crystal & space group & theory & remark & enthalpy of mixing ΔH_mix from the Fmmm end members Sc2Zn3Si and Sc2Zn3Ge [meV/atom] \\
\hline
Sc4Zn6SiGe & Fmm2 & PET-MAD-S 1.6 (machine-learned potential) & doubtful: the cell and its end members may not have kept one structure & 0.118 \\